We ran HSE06 on r2SCAN geometries on an O atom (bonded to 1 In, 1 Ga and 2 Zn; 3.41 Å from the defect) at an O vacancy holding one H (charge +1; as H on metal; the missing O was bonded to 1 In, 1 Ga and 1 Zn; nearest metals Ga at 1.7 Å, Zn at 2.1 Å, In at 2.3 Å, Zn at 2.8 Å and Zn at 3.0 Å) in InGaZnO4 in the amorphous state (remark: such values missed their lab check; a learned potential made the glass) and found that its oxygen-17 quadrupolar coupling C_Q is 2.83 MHz.